Relaxed structures from a DFT study of Sn substituting for Cu at the coincidence interface of Al-terminated θ-CuAl2(001) with two sheets of graphene

They can include metastable forms and reference structures, such as a clean host or a free molecule. Learned potentials proposed many of the starting structures, and made any amorphous part.

A slab (Al60C80Cu29Sn), relaxed in r2SCAN+rVV10 with the first 58 atoms held:
170
Lattice="5.9905 5.9905 0 -11.981 5.9905 0 0 0 29.23" pbc="T T F"
C -1.664 1.918 9.841
C -3.055 2.309 9.832
C 0.729 2.502 9.838
C -0.66 2.914 9.816
C -5.859 3.106 9.823
C -1.061 4.307 9.814
C -2.451 4.716 9.832
C -7.655 4.902 9.823
C 1.332 4.911 9.85
C -9.041 5.315 9.835
C -0.06 5.302 9.836
C -5.254 5.507 9.826
C 3.722 5.499 9.838
C 2.335 5.91 9.822
C -11.84 6.102 9.85
C -2.864 6.102 9.829
C -4.254 6.506 9.815
C -9.45 6.704 9.817
C -10.842 7.105 9.822
C 1.934 7.302 9.817
C -8.452 7.706 9.832
C 0.545 7.71 9.835
C -4.659 7.897 9.829
C -6.044 8.309 9.832
C -2.257 8.504 9.838
C -8.843 9.097 9.841
C -1.26 9.5 9.814
C -6.454 9.7 9.814
C -7.846 10.1 9.816
C -5.459 10.701 9.836
C 1.737 3.51 9.893
C -3.456 3.708 9.882
C -4.858 4.113 9.86
C -6.648 5.902 9.86
C 4.729 6.506 9.893
C -0.46 6.701 9.895
C -1.862 7.109 9.878
C -7.053 7.305 9.882
C -3.652 8.898 9.878
C -4.059 10.301 9.895
Cu -1.098 0.675 12.141
Cu 1.895 3.673 12.141
Cu -3.961 3.789 12.129
Cu -6.971 6.799 12.129
Cu -0.973 6.787 12.128
Cu -3.974 9.788 12.128
Al -3.086 1.701 13.387
Al -0.11 2.755 13.391
Al -7.935 4.728 13.38
Al -1.942 4.727 13.384
Al 3.975 4.66 13.391
Al -10.982 5.792 13.383
Al -4.933 5.828 13.38
Al 1.022 5.769 13.383
Al -9.06 7.675 13.387
Al -3.03 7.73 13.375
Al -6.034 8.819 13.384
Al -0.043 8.815 13.38
C -0.22 1.514 6.485
C -3.02 2.309 6.485
C -4.413 2.712 6.485
C -0.623 2.908 6.484
C -2.017 3.311 6.484
C 1.773 3.507 6.486
C 0.379 3.91 6.485
C -4.817 4.106 6.485
C -6.21 4.509 6.485
C 2.776 4.509 6.485
C -2.421 4.705 6.485
C -3.814 5.109 6.485
C -9.01 5.304 6.484
C -0.024 5.304 6.485
C -10.403 5.707 6.484
C -1.418 5.707 6.486
C -6.614 5.903 6.485
C 2.372 5.903 6.484
C -8.007 6.306 6.485
C 0.978 6.306 6.484
C -4.218 6.502 6.484
C 4.768 6.502 6.486
C -5.611 6.906 6.484
C 3.375 6.905 6.485
C -10.807 7.101 6.484
C -1.821 7.101 6.487
C -3.215 7.505 6.486
C -8.411 7.7 6.485
C 0.575 7.7 6.485
C -9.805 8.104 6.485
C -0.819 8.104 6.485
C -6.015 8.299 6.484
C -7.408 8.703 6.484
C -3.619 8.898 6.486
C -5.012 9.302 6.485
C -1.222 9.497 6.484
C -2.616 9.901 6.485
C -7.812 10.096 6.484
C -5.416 10.695 6.485
C -6.809 11.099 6.485
Cu -1.04 0.732 14.528
Cu 1.951 3.729 14.518
Cu -3.996 3.763 14.494
Cu -6.996 6.767 14.497
Cu -1.004 6.76 14.503
Cu -3.998 9.758 14.498
Al 1.003 1.693 15.728
Al -1.966 2.785 15.718
Al -6.043 4.711 15.69
Al -0.077 4.692 15.717
Al -9.058 5.815 15.702
Al -3.06 5.801 15.705
Al 2.92 5.781 15.727
Al -4.946 7.712 15.703
Al 1.048 7.696 15.704
Al -7.964 8.802 15.707
Al -1.956 8.81 15.71
Al -6.063 10.694 15.725
Cu 1.968 3.742 16.918
Cu -3.998 3.75 16.893
Cu -1.006 6.746 16.889
Cu -7.007 6.76 16.882
Cu -4.016 9.757 16.896
Cu -1.028 0.749 16.951
Al -3.025 1.726 18.126
Al -0.054 2.766 18.142
Al -7.976 4.713 18.066
Al -1.968 4.704 18.087
Al 3.996 4.727 18.139
Al -10.997 5.779 18.126
Al -4.963 5.77 18.063
Al 1.03 5.793 18.1
Al -9.056 7.698 18.098
Al -3.056 7.731 18.066
Al -6.05 8.8 18.083
Al -0.04 8.789 18.069
Cu -6.988 6.729 19.244
Cu -4.002 3.745 19.298
Cu 1.973 3.75 19.315
Cu -1.036 6.772 19.252
Cu -4.019 9.753 19.301
Cu -1.02 0.753 19.411
Al -6.054 4.682 20.431
Al -0.075 4.712 20.44
Al -9.054 5.819 20.444
Al -3.069 5.792 20.437
Al -4.955 7.702 20.432
Al 1.028 7.679 20.448
Al -7.953 8.786 20.434
Al -1.973 8.816 20.444
Al 1.006 1.718 20.519
Al -1.967 2.757 20.529
Al 2.944 5.785 20.516
Al -6.056 10.739 20.534
Cu -6.976 6.725 21.66
Cu -1.05 6.774 21.674
Cu -3.996 3.707 21.754
Cu 1.978 3.752 21.765
Cu -4.029 9.787 21.758
Al -7.932 4.709 22.711
Al -1.961 4.743 22.707
Al -4.923 5.79 22.684
Al -3.126 7.684 22.68
Al -6.064 8.749 22.704
Al -0.105 8.809 22.703
Al -0.102 2.887 22.802
Al 4.056 4.617 22.802
Al 0.872 5.724 22.794
Al -10.791 5.944 22.794
Al 2.779 7.556 22.791
Al -8.885 7.779 22.797
Sn -1.015 0.753 24.328

A slab (Al60C80Cu29Sn), relaxed in r2SCAN+rVV10 with the first 58 atoms held:
170
Lattice="5.9905 5.9905 0 -11.981 5.9905 0 0 0 29.23" pbc="T T F"
C -1.664 1.918 9.841
C -3.055 2.309 9.832
C 0.729 2.502 9.838
C -0.66 2.914 9.816
C -5.859 3.106 9.823
C -1.061 4.307 9.814
C -2.451 4.716 9.832
C -7.655 4.902 9.823
C 1.332 4.911 9.85
C -9.041 5.315 9.835
C -0.06 5.302 9.836
C -5.254 5.507 9.826
C 3.722 5.499 9.838
C 2.335 5.91 9.822
C -11.84 6.102 9.85
C -2.864 6.102 9.829
C -4.254 6.506 9.815
C -9.45 6.704 9.817
C -10.842 7.105 9.822
C 1.934 7.302 9.817
C -8.452 7.706 9.832
C 0.545 7.71 9.835
C -4.659 7.897 9.829
C -6.044 8.309 9.832
C -2.257 8.504 9.838
C -8.843 9.097 9.841
C -1.26 9.5 9.814
C -6.454 9.7 9.814
C -7.846 10.1 9.816
C -5.459 10.701 9.836
C 1.737 3.51 9.893
C -3.456 3.708 9.882
C -4.858 4.113 9.86
C -6.648 5.902 9.86
C 4.729 6.506 9.893
C -0.46 6.701 9.895
C -1.862 7.109 9.878
C -7.053 7.305 9.882
C -3.652 8.898 9.878
C -4.059 10.301 9.895
Cu -1.098 0.675 12.141
Cu 1.895 3.673 12.141
Cu -3.961 3.789 12.129
Cu -6.971 6.799 12.129
Cu -0.973 6.787 12.128
Cu -3.974 9.788 12.128
Al -3.086 1.701 13.387
Al -0.11 2.755 13.391
Al -7.935 4.728 13.38
Al -1.942 4.727 13.384
Al 3.975 4.66 13.391
Al -10.982 5.792 13.383
Al -4.933 5.828 13.38
Al 1.022 5.769 13.383
Al -9.06 7.675 13.387
Al -3.03 7.73 13.375
Al -6.034 8.819 13.384
Al -0.043 8.815 13.38
C -0.251 1.486 6.486
C -3.051 2.28 6.485
C -4.445 2.683 6.485
C -0.655 2.879 6.485
C -2.048 3.283 6.484
C 1.741 3.478 6.487
C 0.348 3.881 6.486
C -4.848 4.077 6.486
C -6.242 4.481 6.486
C 2.744 4.481 6.486
C -2.452 4.676 6.485
C -3.845 5.08 6.485
C -9.042 5.275 6.486
C -0.056 5.275 6.486
C -10.435 5.679 6.485
C -1.449 5.679 6.486
C -6.646 5.874 6.486
C 2.34 5.874 6.485
C -8.039 6.278 6.486
C 0.947 6.278 6.485
C -4.249 6.473 6.485
C 4.736 6.473 6.487
C -5.643 6.877 6.486
C 3.343 6.877 6.486
C -10.839 7.073 6.485
C -1.853 7.072 6.487
C -3.247 7.476 6.487
C -8.442 7.671 6.486
C 0.543 7.671 6.485
C -9.836 8.075 6.486
C -0.85 8.075 6.486
C -6.046 8.271 6.486
C -7.44 8.674 6.485
C -3.65 8.87 6.487
C -5.044 9.273 6.486
C -1.254 9.469 6.485
C -2.647 9.872 6.486
C -7.843 10.068 6.485
C -5.447 10.667 6.486
C -6.841 11.07 6.486
Cu -1.039 0.728 14.506
Cu 1.953 3.728 14.512
Cu -4 3.767 14.498
Cu -6.995 6.763 14.504
Cu -1.008 6.766 14.498
Cu -3.997 9.755 14.52
Al 1.023 1.679 15.711
Al -1.962 2.792 15.702
Al -6.056 4.718 15.696
Al -0.083 4.705 15.711
Al -9.042 5.796 15.72
Al -3.062 5.819 15.704
Al 2.915 5.79 15.715
Al -4.954 7.715 15.721
Al 1.03 7.701 15.707
Al -7.955 8.788 15.707
Al -1.964 8.808 15.721
Al -6.05 10.682 15.722
Cu -1.019 0.738 16.899
Cu 1.977 3.737 16.895
Cu -4.015 3.764 16.885
Cu -7.001 6.753 16.91
Cu -1.019 6.765 16.896
Cu -4.006 9.75 16.948
Al -3.034 1.707 18.07
Al -0.066 2.77 18.07
Al -7.987 4.728 18.136
Al -1.969 4.734 18.064
Al 4.024 4.697 18.097
Al -10.974 5.758 18.126
Al -4.96 5.808 18.09
Al 0.998 5.797 18.072
Al -9.05 7.69 18.095
Al -3.039 7.743 18.123
Al -6.019 8.776 18.136
Al -0.07 8.797 18.091
Cu -3.986 3.738 19.245
Cu -1.012 0.743 19.303
Cu 1.951 3.768 19.255
Cu -7.005 6.751 19.311
Cu -1.022 6.762 19.301
Cu -4.009 9.745 19.412
Al -1.942 2.794 20.437
Al -6.043 4.706 20.435
Al -0.093 4.715 20.445
Al -3.082 5.803 20.444
Al 2.932 5.802 20.442
Al 1.027 7.695 20.436
Al -7.971 8.792 20.44
Al 1.049 1.703 20.451
Al -9.031 5.776 20.514
Al -4.979 7.723 20.515
Al -1.994 8.8 20.525
Al -6.028 10.686 20.523
Cu -3.985 3.725 21.661
Cu 1.949 3.782 21.674
Cu -0.971 0.737 21.76
Cu -7.005 6.749 21.766
Cu -1.059 6.769 21.759
Al -3.061 1.67 22.686
Al -0.086 2.837 22.704
Al -1.964 4.677 22.708
Al 3.98 4.695 22.71
Al 1.042 5.855 22.682
Al -0.018 8.802 22.705
Al -7.869 4.668 22.801
Al -5.046 5.621 22.806
Al -10.796 5.941 22.778
Al -3.218 7.543 22.779
Al -8.971 7.866 22.804
Al -6.14 8.831 22.801
Sn -4.007 9.74 24.329

A slab (Al60C80Cu30), relaxed in r2SCAN+rVV10 with the first 58 atoms held:
170
Lattice="5.9905 5.9905 0 -11.981 5.9905 0 0 0 29.23" pbc="T T F"
C -1.664 1.918 9.841
C -3.055 2.309 9.832
C 0.729 2.502 9.838
C -0.66 2.914 9.816
C -5.859 3.106 9.823
C -1.061 4.307 9.814
C -2.451 4.716 9.832
C -7.655 4.902 9.823
C 1.332 4.911 9.85
C -9.041 5.315 9.835
C -0.06 5.302 9.836
C -5.254 5.507 9.826
C 3.722 5.499 9.838
C 2.335 5.91 9.822
C -11.84 6.102 9.85
C -2.864 6.102 9.829
C -4.254 6.506 9.815
C -9.45 6.704 9.817
C -10.842 7.105 9.822
C 1.934 7.302 9.817
C -8.452 7.706 9.832
C 0.545 7.71 9.835
C -4.659 7.897 9.829
C -6.044 8.309 9.832
C -2.257 8.504 9.838
C -8.843 9.097 9.841
C -1.26 9.5 9.814
C -6.454 9.7 9.814
C -7.846 10.1 9.816
C -5.459 10.701 9.836
C 1.737 3.51 9.893
C -3.456 3.708 9.882
C -4.858 4.113 9.86
C -6.648 5.902 9.86
C 4.729 6.506 9.893
C -0.46 6.701 9.895
C -1.862 7.109 9.878
C -7.053 7.305 9.882
C -3.652 8.898 9.878
C -4.059 10.301 9.895
Cu -1.098 0.675 12.141
Cu 1.895 3.673 12.141
Cu -3.961 3.789 12.129
Cu -6.971 6.799 12.129
Cu -0.973 6.787 12.128
Cu -3.974 9.788 12.128
Al -3.086 1.701 13.387
Al -0.11 2.755 13.391
Al -7.935 4.728 13.38
Al -1.942 4.727 13.384
Al 3.975 4.66 13.391
Al -10.982 5.792 13.383
Al -4.933 5.828 13.38
Al 1.022 5.769 13.383
Al -9.06 7.675 13.387
Al -3.03 7.73 13.375
Al -6.034 8.819 13.384
Al -0.043 8.815 13.38
C -1.192 0.621 6.489
C 1.205 1.22 6.487
C -0.189 1.624 6.487
C 2.207 2.223 6.488
C -2.988 2.419 6.487
C -4.382 2.822 6.488
C -0.592 3.018 6.487
C -1.986 3.421 6.486
C -7.182 3.617 6.487
C 1.804 3.617 6.489
C 0.41 4.02 6.488
C -4.786 4.216 6.488
C 4.2 4.216 6.487
C -6.179 4.619 6.487
C 2.807 4.619 6.487
C -2.39 4.815 6.487
C -3.783 5.218 6.487
C 5.203 5.218 6.488
C -8.979 5.414 6.487
C 0.007 5.414 6.488
C -10.372 5.817 6.486
C -1.387 5.817 6.489
C -6.583 6.013 6.488
C 2.403 6.013 6.487
C -7.976 6.416 6.487
C 1.01 6.416 6.487
C -4.187 6.612 6.487
C -5.58 7.015 6.487
C 3.406 7.015 6.488
C -1.79 7.211 6.489
C -3.184 7.614 6.489
C -8.38 7.81 6.487
C 0.606 7.81 6.487
C -0.788 8.213 6.488
C -5.984 8.409 6.487
C -7.377 8.812 6.486
C -3.588 9.008 6.489
C -4.981 9.412 6.488
C -2.585 10.01 6.488
C -5.385 10.805 6.488
Cu -1.041 0.731 14.518
Cu 1.951 3.73 14.519
Cu -3.998 3.766 14.506
Cu -6.995 6.763 14.504
Cu -1.005 6.763 14.51
Cu -3.997 9.755 14.511
Al 1.016 1.689 15.718
Al -1.967 2.795 15.708
Al -6.048 4.715 15.696
Al -0.078 4.703 15.717
Al -9.046 5.806 15.71
Al -3.055 5.809 15.711
Al 2.909 5.786 15.718
Al -4.951 7.705 15.71
Al 1.035 7.705 15.711
Al -7.963 8.791 15.706
Al -1.953 8.804 15.716
Al -6.061 10.686 15.716
Cu -1.027 0.75 16.915
Cu 1.969 3.743 16.916
Cu -4.008 3.759 16.907
Cu -7.002 6.753 16.905
Cu -1.011 6.754 16.911
Cu -4.007 9.749 16.913
Al -3.048 1.724 18.093
Al -0.058 2.781 18.102
Al -7.971 4.723 18.096
Al -1.979 4.723 18.096
Al 4.002 4.713 18.1
Al -10.973 5.781 18.095
Al -4.976 5.785 18.087
Al 1.011 5.781 18.094
Al -9.036 7.712 18.091
Al -3.042 7.718 18.092
Al -6.037 8.78 18.095
Al -0.049 8.782 18.095
Cu -1.018 0.753 19.312
Cu -4.01 3.754 19.303
Cu 1.974 3.752 19.31
Cu -7.006 6.751 19.302
Cu -1.017 6.752 19.309
Cu -4.01 9.744 19.311
Al 1.031 1.705 20.478
Al -1.96 2.804 20.471
Al -6.063 4.7 20.464
Al -0.075 4.703 20.476
Al -9.054 5.803 20.474
Al -3.066 5.801 20.473
Al 2.925 5.801 20.477
Al -4.959 7.694 20.474
Al 1.032 7.696 20.473
Al -7.952 8.798 20.468
Al -1.962 8.796 20.48
Al -6.06 10.691 20.48
Cu -4.011 3.751 21.746
Cu -7.008 6.749 21.747
Cu -1.013 0.756 21.76
Cu 1.976 3.757 21.754
Cu -1.02 6.751 21.759
Cu -4.011 9.743 21.76
Al -3.089 1.685 22.719
Al -0.098 2.834 22.721
Al -7.924 4.678 22.72
Al -1.941 4.675 22.719
Al 4.053 4.672 22.721
Al -10.905 5.836 22.715
Al -4.947 5.807 22.722
Al 1.062 5.833 22.716
Al -9.072 7.686 22.723
Al -3.112 7.654 22.712
Al -6.088 8.817 22.721
Al -0.093 8.825 22.719
